Simulation summary

[revPBE] WMo6C7 (Cm), +2% biaxial strain in the (100) plane: density of electronic states g(E) within roughly 0.4 eV on either side of the Fermi level = 0.237 states/eV per atom